[harmonic transition-state theory on rev-vdW-DF2] reaction Hdmap* → dmap* + H* on Si-terminated NiSi2(111), Hdmap: 1-dimethylamino-2-propanol, dmap: 1-dimethylamino-2-propoxide (remark: this method missed its lab check on barriers): log10 k_fwd (s⁻¹) at 200 °C = 8.4, log10 k_fwd (s⁻¹) at 300 °C = 9.0, log10 k_fwd (s⁻¹) at 400 °C = 9.4, log10 of the backward rate constant in site⁻¹ s⁻¹ at 300 °C and unit coverages = -0.5, log10 γ at 300 °C, γ = reaction probability per gas-surface collision = -0.5
[PBEsol on HSE06 geometries] baddeleyite-type HfO2, hydrogen–fluorine defect pair (H(i)–F(O)), charge -1, spin 1/2, on the O site with 3 Hf at a mean 2.08 Å, about C1 symmetry, nucleus: F with 1 H at 2.14 Å and 3 Hf at 2.18 to 2.27 Å, part of the defect, 2.19 Å from the atom with the most spin (remark: this charge is never the stable one): Voronoi atomic spin population ρ = 0.007 electrons
[HSE06-D3(BJ)//r2SCAN+rVV10 with a ωB97M-V cluster correction] H/Si(111) at a coverage of one H on every top-layer Si atom, etch step (*Si)GeH2(OH) → *SiH + GeH(OH)(g) (GeH(OH) leaving), 1.15 nm² slab model (remark: r2SCAN+rVV10 missed its lab check on barriers): activation energy E_a = 1.62 eV, activation energy of the reverse reaction starting from the adsorbed products = 0.62 eV, overall energy barrier (largest increase from any state to a subsequent one, including desorption) = 1.62 eV
[DFT-r2SCAN] MgO in Fm-3m, under uniaxial tension along [110], all other stress components relaxed (remark: past the first instability in r2SCAN): energy relative to the unstrained structure at 17.5% tensile strain = 196.7 meV per atom, energy relative to the unstrained structure at 20% tensile strain = 242.4 meV per atom, energy relative to the unstrained structure at 22.5% tensile strain = 289.6 meV per atom, energy relative to the unstrained structure at 25% tensile strain = 337.6 meV per atom, energy relative to the unstrained structure at 27.5% tensile strain = 386.0 meV per atom, energy relative to the unstrained structure at 30% tensile strain = 434.3 meV per atom
[HSE06 on r2SCAN+rVV10 geometries] GaN, layered hexagonal, buckling suppressed by constraint, Sc dopant on 50% of cation sites, epitaxial constraint: wurtzite-phase (0001), biaxial strain -2%, single quasirandom configuration, Ga24Sc24N48 (remark: this method missed its lab check): computed VBM–CBM gap (counting any defect levels) = 2.69 eV
[CCSD(T)//ωB97X-D3(BJ)] gas-phase dissociative electron attachment e⁻ + GeMe2(vinyl) → GeMe2 + C2H3⁻ (remark: not checked against measurements; a structure keeps a stray imaginary mode): thermochemical reaction threshold ΔE(0 K) = 1.81 eV
[RPBE//rev-vdW-DF2] chlorine abstraction from adsorbed Al(CH3CH(CH2)CH3)3Cl by the aluminum/rhodium-terminated (110) face of RhAl to leave Al(CH3CH(CH2)CH3)3 and Cl on the surface (remark: this method puts whole depositions too far uphill): energy of reaction with all species adsorbed separately = 0.00 eV
[scalar-relativistic CCSD(T)] isolated neutral P–I atom pair, head-on impact, CM-frame energies, lowest electronic state obtained (remark: not checked against measurements): turning-point distance for a collision energy of 1000 eV = 0.575 Å
[rev-vdW-DF2] Mo/N-terminated β-Mo2N(001) with adsorbed HN(CH3)2: shortest N–Mo bond length between adsorbate and surface = 2.30 Å, C-N bond length of the adsorbed species = 1.48 Å
[a collision-limit estimate on ωB97M(2)//PBE0-D3(BJ) with Lindemann falloff] gas-phase reaction AlF2I → AlF2 + I (remark: not checked against measurements): lg(k_upper / s⁻¹) at 300 °C, 100 Pa of N2 = -17.2
[PBE0-D3(BJ)//ωB97X-D3(BJ)] gas-phase abstraction Ir(EtCp)(chd) + H → Ir(cyclo[CH2CHCHCHCHCH])(EtCp) + H2, chd: 1,3-cyclohexadiene (remark: the same calculation in ωB97M-V missed its lab check on transition metals' reaction enthalpies): ΔH of reaction at 298 K = -54.0 kJ mol⁻¹
[DFT-HSE06] an O vacancy near the interface of amorphous SiO2 on amorphous InGaZnO4 (model 2), 5.5 Å into the amorphous InGaZnO4 from interface 2, at a site bonded to 3 Ga + 1 In (remark: one site in one model; one charge is only metastable; not converged with the cell's size; a lower structure may be missing; this method missed its lab check; includes rebonding): vertical transition level relative to the a-InGaZnO4 valence band maximum, q = +1 → +2 = 1.77 eV, reorganization energy in the final charge state, q = +1 → +2 = 1.97 eV, ΔQ (+2/+1) = 17.1 amu^½ Å